DFT results

Ni atom adsorbed on the surface of a freestanding 1T-SnSe2 monolayer | HSE06 (remark: the defect holds the carrier little better than the perfect sheet does; such values missed their lab check) | double donor level (+1/+2) above E_v -0.52 eV | double donor level (+1/+2) below E_c 2.04 eV | ε(+2/+1) − E_vac -7.10 eV
gas-phase reaction Al(iPr-amd)I2 → Al(iPr-amd)I + I, iPr-amd: N,N'-diisopropylacetamidinate | r2SCAN-D4//PBE0-D3(BJ) (remark: not checked against measurements) | Δ_rH(298 K) 351.2 kJ/mol
bare Mo(110), C atom (bonded to 3 H and N; one of 3 alike) of intact adsorbed NMe3, coverage 0.89 per nm² | PBEsol ΔSCF on r2SCAN+rVV10 geometries (remark: its lab check passed, but had no case like this) | C 1s binding energy (referenced to the Fermi level, calibrated to one measured line) 285.69 eV
isolated slab with 5 metal-atom layers built from bulk P42/nmc HfO2 in the (101) orientation, reference cell for hkl: 3.6 × 3.6 × 5.2 Å, adsorbate loading per face: 4 HF per 45 Å² | one-shot HSE06 on r2SCAN+rVV10 orbitals and geometries (remark: not checked against measurements) | bulk energy difference ΔE, parent phase minus monoclinic (P21/c) phase 155.5 meV per cation
gas-phase reaction CoCp(CO)2 + Si(NH2)4 → Co(NHSi(NH2)3)(CO)2 + CpH, second reactant: a molecular model of an amino group; surface modeled: silicon nitride | ωB97X-D3(BJ) (remark: another of the model's groups binds in the highest saddle, which may lie too low) | ΔS‡ for the triplet channel referenced to the isolated reactants (T = 298 K, p = 1 bar) -142.8 J/(mol K) | ZPE correction to ΔH‡ (triplet surface, relative to separated reactants) -20.1 kJ/mol
amorphous In-Ga-Zn oxide (In:Ga:Zn = 1:1:4), O atom (bonded to 1 Ga and 2 Zn at 1.81 to 2.03 Å), defect-free, quenched sample 1 | r2SCAN (remark: such values missed their lab check; a learned potential made the glass) | ¹⁷O NMR quadrupolar coupling parameter C_Q 3.85 MHz | η_Q 0.82
β-Si3N4 [P63/m], S on N's site, in its lowest form at each charge | DD-r2SCAN (remark: a doubtful state; not checked against measurements) | lowest principal value of the defect elastic dipole, q = -1, Fermi energy at the valence-band maximum (expansion positive) 6.9 eV | median eigenvalue of P_ij for q = -1 and E_F = E_v (positive = lattice expansion) 15.8 eV | elastic dipole tensor, max. principal value (q = -1, E_F at VBM, > 0 for expansion) 26.8 eV
InGaZnO4 [P2/m], F interstitial defect next to a F interstitial defect, q = -2 defect on the O lattice site having 2 Ga at d = 1.90 Å and 2 Zn at d = 1.99–2.34 Å, Ga/Zn row-ordered model | r2SCAN | Bader charge on a single O atom at 1.5 Å from the defect centre -1.29 e | Bader charge on a single Ga atom at 2.1 Å from the defect centre, the lower of 2 distinct values there 1.94 e | Ga QTAIM charge (single atom, 2.1 Å from the defect centre, higher-valued of 2 site types there) 2.01 e | Bader charge on a single Zn atom at 2.1 Å from the defect centre 1.38 e | Bader charge on a single Zn atom at 2.2 Å from the defect centre 1.35 e | Bader charge on a single O atom at 2.9 Å from the defect centre -1.28 e
the reaction (Cp)* → CHCHCHCHCH* on Ru(10-11) | rev-vdW-DF2 | C–C separation in the transition state of the bond undergoing scission 1.94 Å | modulus of the imaginary harmonic frequency of the transition structure on a rigid slab 432 cm^-1 | net charge on the adsorbate at the saddle point (Bader partitioning) -0.72 e | ΔE_ZPE‡ for the forward reaction -0.06 eV
decomposition of adsorbed CH2NH2 to adsorbed CHNH2 and adsorbed H on the silicon-terminated (10-11) face of hexagonal MoSi2 | RPBE//rev-vdW-DF2 (remark: not checked against measurements; the surface itself rearranges) | reaction energy with each species adsorbed separately 0.22 eV
the reactant complex of the gas-phase ligand exchange MoCl4 + SiH2I2 → MoCl3I + SiH2ClI, triplet | r2SCAN-D4//ωB97X-D3(BJ) (remark: not checked against measurements) | H_rel (298 K, separated reactants as zero) -10.9 kJ/mol
methylated a-SiO2 (SiOCH model) with 2.8 Si-CH3 and 1.4 OH per nm², TiCl4 adsorbed, 1.45 nm² slab cell, gas phase at 10 Pa | transition-state theory on rev-vdW-DF2//r2SCAN+rVV10 (remark: not checked against measurements; one patch of a glass that a learned potential made; the slab may have a lower form) | log10 of the equilibrium fractional coverage by the intact molecule at 250 °C, ignoring reactions -9.5
AlN [P63mc], ordered alloy with P on 1 of 8 N sites, wurtzite structure, neutral Al8N7P cell of symmetry P3m1, in tension along [0001], other stresses relaxed | r2SCAN | separation of the aluminum–nitrogen neighbours most extended by the load at 11.2% applied tensile strain 2.262 Å | separation of the aluminum–nitrogen neighbours most extended by the load at 11.9% applied tensile strain 2.365 Å | separation of the aluminum–nitrogen neighbours most extended by the load at 12.5% applied tensile strain 2.472 Å
α-TeO2 [P41212], interstitial N | DD-RSH-CAM (remark: this charge state isn't settled) | shortest N–O bond length, q = +3 1.21 Å | shortest N–O bond length, q = 0 1.25 Å | shortest N–Te bond length, q = -3 1.93 Å
Y-for-N substitution in a suspended h-BN monolayer | HSE06 | charge state with the lowest formation energy at midgap E_F 0.00 e | upper end of the range of stable charges 1 e | lower end of the range of stable charges -1 e
surface-fluorinated monoclinic HfO2(-111) (F coverage: 18.3 atoms/nm²), reaction HfBr2* + 2 F* → Hf vacancy + HfF2Br2(g) at a top Hf atom (originally bonded to already come out onto the surface, 6.3 Å from its site, and has 6 F), rebuilt surface structure, A_cell = 1.31 nm² | HSE06-D3(BJ)//r2SCAN+rVV10 (remark: not checked against measurements; the surface has many rebuilt forms, and lower ones may exist; the surface is metastable, as it has a lower form) | E_des of the etch product 2.85 eV
splitting of chemisorbed CH3NH2 into adsorbed CH2NH2 and a hydrogen adatom on Al-terminated θ-CuAl2(001) | harmonic transition-state theory on optB88-vdW//rev-vdW-DF2 (remark: the same calculation in rev-vdW-DF2 missed its lab check on barriers) | log10 of the forward rate constant in s⁻¹ at 200 °C -3.1 | log10 of the forward rate constant in s⁻¹ at 300 °C -0.4 | log10 of the forward rate constant in s⁻¹ at 400 °C 1.5 | log10 of the site-normalized backward rate constant in s⁻¹ at unit coverages, 300 °C 0.9 | log10 of the reactive sticking coefficient at 300 °C -7.6
CC(O)CHCO on the (0001) surface of cobalt | rev-vdW-DF2 | smallest bond length between C of the adsorbate and Co of the surface 1.81 Å | smallest bond length between O of the adsorbate and Co of the surface 1.95 Å | r_max(C–C), adsorbate-internal bonds 1.48 Å | intramolecular C–O bond length of the adsorbed species 1.28 Å | intramolecular C–H bond length of the adsorbed species 1.09 Å
yttrium interstitial in amorphous SiO2, q = +1, E_F = E_g/2 above the VBM, average of the lowest-energy sites of all cells | r2SCAN (remark: not checked against measurements; a learned potential made the glass) | heat of solution relative to bulk Y -1.31 eV | E_sol (ref. free Y atom) -5.43 eV
e + SiH3(NH2) → NH2 + SiH3+ + 2e (dissociative ionization, gas phase) | PBE0-D3(BJ)//ωB97X-D3(BJ) (remark: not checked against measurements) | thermodynamic threshold (T = 0 K) 12.40 eV
wet-etch step in which H2SO4 in water breaks the Si-O bond of the SiO2 cluster model Si(OH)3-OSiH3, associative reaction path, 1 M etchant as a preformed complex, 3 added explicit waters | ωB97M-V/C-PCM//B3LYP-D4 (remark: this method missed its lab check) | ΔG‡(25 °C, largest rise from reactants or any earlier minimum) 65.0 kJ/mol | log10 of the Eyring rate constant per bond (s⁻¹) at 25 °C and 1 M preassociated etchant 1.4
the gas-phase dissociative ionization e⁻ + LaCp3 → LaCp2 + Cp⁺ + 2 e⁻ | B2GP-PLYP-D3(BJ)//ωB97X-D3(BJ) (remark: not checked against measurements) | thermodynamic threshold (T = 0 K) 12.61 eV
10-cation-layer rutile (P42/mnm) SnO2(001) slab in vacuum, clean surface | r2SCAN+rVV10 (remark: not checked against measurements) | effective coordination number (ECoN) of cation layer 1, counted from the surface (average of the two surfaces) 4.0 | effective coordination number (ECoN) of cation layer 2, counted from the surface (average of the two surfaces) 5.9 | effective coordination number (ECoN) of cation layer 3, counted from the surface (average of the two surfaces) 6.0 | effective coordination number (ECoN) of cation layer 4, counted from the surface (average of the two surfaces) 6.0 | effective coordination number (ECoN) of cation layer 5, counted from the surface (average of the two surfaces) 6.0
orthorhombic Hf0.5Zr0.5O2 film between (001)-oriented tungsten electrodes, with 6.0 extra oxygen atoms per square nanometer, W atom (bonded to 1 H at 1.86 Å, 2 O at 2.16 to 2.17 Å and 6 W at 2.66 to 3.41 Å; bonded to the added H; in the electrode's outer plane that the polarization points towards) at interstitial H (0.4 Å outside the electrode's outer plane that the polarization points towards) in a stack | r2SCAN ΔSCF (remark: atoms' shifts narrowly missed their lab check; one small model of the interface; the stack has a lower, rebuilt form) | change in the same atom's W 4f binding energy on introducing the defect -0.04 eV
an extra K atom in amorphous Al2O3, charge +1, Fermi level at mid-gap, mean over cells' lowest sites | DD-PBE0 on r2SCAN geometries (remark: not checked against measurements; a learned potential made the glass; the glass settled further in some cells) | E_sol (ref. free K atom) -2.37 eV
*SiCl2 → *SiCl + *Cl on Rh(111) predosed with silicon to 15.9 atoms nm⁻², slab cell with a surface area of 1.01 nm² | rev-vdW-DF2 (remark: not checked against measurements) | reaction energy with each species adsorbed separately 0.19 eV
Cl-loss channel forming Zn(NC4H8)⁻ in DEA to gaseous ZnCl(NC4H8), ligand: pyrrolidino | PBE0-D3(BJ)//ωB97X-D3(BJ) (remark: not checked against measurements) | thermodynamic threshold (T = 0 K) 3.18 eV
intermediate in the gas-phase ligand-exchange reaction MoOCl4 + AlI3 → MoOCl3I + AlClI2, spin multiplicity 1, containing both the breaking and the forming bonds | PBE0-D3(BJ)//ωB97X-D3(BJ) (remark: not checked against measurements) | H_rel (298 K, separated reactants as zero) -74.1 kJ/mol
Au [Fm-3m], freestanding 1.43-nm-thick (111)-oriented thin film, conduction along [10-1] at 300 K, 6 atomic planes thick | r2SCAN (remark: not checked against measurements) | Sharvin conductance per unit width 16.9 G₀/nm | conductance per unit cross-section in the ballistic limit 0.916 ×10¹⁵ S/m² | (G_bal/A)/(G_bal/A)_bulk 1.02 | conductivity ratio σ/σ_bulk assuming equal, constant relaxation times 0.983
Si(100)-(2×1):H with one H per dimer atom, reaction Si-H* + PCl3 → Si-Cl* + PHCl2, in-plane cell area 1.18 nm² | rev-vdW-DF2//r2SCAN+rVV10 (remark: r2SCAN+rVV10 missed its lab check on barriers) | reaction barrier from the adsorbed state 1.10 eV | saddle-point energy relative to the isolated reactants 0.78 eV
single K atom on free-standing graphene with a C monovacancy, transition-state structure for through-plane migration across the sheet | r2SCAN+rVV10 | atom-to-midplane distance of the sheet 0.15 Å | net atomic charge of K from Bader analysis 0.74 e | atomic moment of potassium by Hirshfeld analysis 0.12 μ_B | net spin magnetization 1 μ_B | shortest K-C distance 2.10 Å | E_def(sheet) 5.49 eV
LiPdGa2 [Fm-3m], cell and coordinates from the r²SCAN meta-GGA | r2SCAN + SOC + Boltzmann transport with a constant mean free path (remark: not checked against measurements) | Δρ_⊥/ρ_0 (orbital, averaged over three axes, Bλ = 100 T·nm) 0.65 % | Δρ_⊥/ρ_0 (orbital, averaged over three axes, Bλ = 1000 T·nm) 19 % | orbital LMR at B × MFP = 100 T nm (mean of three axes) 0.53 % | orbital LMR at B × MFP = 1000 T nm (mean of three axes) 18 %